{"compound": "Zr5CBi3", "space_group": "P63/mcm", "method": "r2SCAN", "bulk modulus [GPa]": 105}
{"compound": "LaYSbO2", "space_group": "#107", "method": "r2SCAN", "bulk modulus [GPa]": 73}
{"compound": "Ti2AgZn", "space_group": "#123", "method": "r2SCAN", "bulk modulus [GPa]": 116}
{"compound": "CsNdP4O12", "space_group": "#4", "method": "r2SCAN", "bulk modulus [GPa]": 51}